DFT results

With DFT-r2SCAN, we obtain for MgNbMn4 [F-43m] a mean local plus induced spin moment per Mn atom of 2.28 Bohr magnetons. With DFT-r2SCAN, we obtain for Cu6PS5Br [R3c] a minimum P–S interatomic distance of 2.06 Å, a minimum Cu–S interatomic distance of 2.25 Å and a minimum Cu–Br interatomic distance of 2.64 Å.